Simulation summary

With a collision-limit estimate on CCSD(T)//PBE0-D3(BJ), we obtain for the gas-phase reaction InF2Cl → InF2 + Cl (remark: not checked against measurements) a log₁₀ of the upper-bound high-pressure-limit rate coefficient in s⁻¹ at 200 °C of -21.8, a log₁₀ of the upper-bound high-pressure-limit rate coefficient in s⁻¹ at 300 °C of -15.1 and a log₁₀ of the upper-bound high-pressure-limit rate coefficient in s⁻¹ at 400 °C of -10.4.
With a collision-limit estimate on r2SCAN-D4//PBE0-D3(BJ), we obtain for the gas-phase reaction CoCp(cod) → CoCp + cod (cod: 1,5-cyclooctadiene) (remark: not checked against measurements) a log₁₀ of the upper-bound high-pressure-limit rate coefficient in s⁻¹ at 200 °C of -15.6, a log₁₀ of the upper-bound high-pressure-limit rate coefficient in s⁻¹ at 300 °C of -9.3 and a log₁₀ of the upper-bound high-pressure-limit rate coefficient in s⁻¹ at 400 °C of -4.9.
With a collision-limit estimate on PBE0-D3(BJ), we obtain for the gas-phase reaction Mn(dmae)2 → Mn(dmae) + dmae (dmae: 2-dimethylaminoethoxo) (remark: not checked against measurements; the functionals disagree widely) a log₁₀ of the upper-bound high-pressure-limit rate coefficient in s⁻¹ at 200 °C of -23.2, a log₁₀ of the upper-bound high-pressure-limit rate coefficient in s⁻¹ at 300 °C of -15.5 and a log₁₀ of the upper-bound high-pressure-limit rate coefficient in s⁻¹ at 400 °C of -10.0.
Calculations on the gas-phase reaction Zr(NMe2)3(SMe) → Zr(NMe2)3 + SMe with a collision-limit estimate on CCSD(T)//PBE0-D3(BJ) (remark: not checked against measurements) yield a log₁₀ of the upper-bound high-pressure-limit rate coefficient in s⁻¹ at 200 °C of -22.7, a log₁₀ of the upper-bound high-pressure-limit rate coefficient in s⁻¹ at 300 °C of -15.5 and a log₁₀ of the upper-bound high-pressure-limit rate coefficient in s⁻¹ at 400 °C of -10.4.
With a collision-limit estimate on PBE0-D3(BJ), we obtain for the gas-phase reaction Si2H6 → SiH3 + SiH3 (remark: not checked against measurements) a log₁₀ of the upper-bound high-pressure-limit rate coefficient in s⁻¹ at 200 °C of -16.3, a log₁₀ of the upper-bound high-pressure-limit rate coefficient in s⁻¹ at 300 °C of -10.3 and a log₁₀ of the upper-bound high-pressure-limit rate coefficient in s⁻¹ at 400 °C of -6.2.
Calculations on the gas-phase reaction MoCl5(NH2) → MoCl5 + NH2 with a collision-limit estimate on r2SCAN-D4//PBE0-D3(BJ) (remark: not checked against measurements) yield a log₁₀ of the upper-bound high-pressure-limit rate coefficient in s⁻¹ at 200 °C of 0.7, a log₁₀ of the upper-bound high-pressure-limit rate coefficient in s⁻¹ at 300 °C of 3.7 and a log₁₀ of the upper-bound high-pressure-limit rate coefficient in s⁻¹ at 400 °C of 5.9.
With a collision-limit estimate on PBE0-D3(BJ), we obtain for the gas-phase reaction Ni(tfac)2 → Ni(tfac) + tfac (tfac: trifluoroacetylacetonato) (remark: not checked against measurements; a ground state's spin is unsure) a log₁₀ of the upper-bound high-pressure-limit rate coefficient in s⁻¹ at 200 °C of -18.1, a log₁₀ of the upper-bound high-pressure-limit rate coefficient in s⁻¹ at 300 °C of -11.0 and a log₁₀ of the upper-bound high-pressure-limit rate coefficient in s⁻¹ at 400 °C of -6.1.
With a collision-limit estimate on r2SCAN-D4//PBE0-D3(BJ), we obtain for the gas-phase reaction [InMe2(OiPr)]2 → 2 InMe2(OiPr) (remark: not checked against measurements) a log₁₀ of the upper-bound high-pressure-limit rate coefficient in s⁻¹ at 200 °C of -2.3, a log₁₀ of the upper-bound high-pressure-limit rate coefficient in s⁻¹ at 300 °C of 1.8 and a log₁₀ of the upper-bound high-pressure-limit rate coefficient in s⁻¹ at 400 °C of 4.6.
With a collision-limit estimate on ωB97M-V//PBE0-D3(BJ), we obtain for the gas-phase reaction Zr(iPr)(OMe)3 → Zr(OMe)3 + iPr (remark: not checked against measurements) a log₁₀ of the upper-bound high-pressure-limit rate coefficient in s⁻¹ at 200 °C of -8.5, a log₁₀ of the upper-bound high-pressure-limit rate coefficient in s⁻¹ at 300 °C of -3.5 and a log₁₀ of the upper-bound high-pressure-limit rate coefficient in s⁻¹ at 400 °C of 0.0.
With a collision-limit estimate on ωB97M-V//PBE0-D3(BJ), we obtain for the gas-phase reaction GeCl3(NHEt) → GeCl3 + NHEt (remark: not checked against measurements) a log₁₀ of the upper-bound high-pressure-limit rate coefficient in s⁻¹ at 200 °C of -16.2, a log₁₀ of the upper-bound high-pressure-limit rate coefficient in s⁻¹ at 300 °C of -9.9 and a log₁₀ of the upper-bound high-pressure-limit rate coefficient in s⁻¹ at 400 °C of -5.5.
Calculations on the gas-phase reaction [AlH2(NEtMe)]2 → 2 AlH2(NEtMe) with a collision-limit estimate on CCSD(T)//PBE0-D3(BJ) (remark: not checked against measurements) yield a log₁₀ of the upper-bound high-pressure-limit rate coefficient in s⁻¹ at 200 °C of -4.6, a log₁₀ of the upper-bound high-pressure-limit rate coefficient in s⁻¹ at 300 °C of -0.1 and a log₁₀ of the upper-bound high-pressure-limit rate coefficient in s⁻¹ at 400 °C of 3.0.
Calculations on the gas-phase reaction Hf(NMe2)4(NH3) → Hf(NMe2)4 + NH3 with a collision-limit estimate on CCSD(T)//PBE0-D3(BJ) (remark: not checked against measurements) yield a log₁₀ of the upper-bound high-pressure-limit rate coefficient in s⁻¹ at 200 °C of 12.9.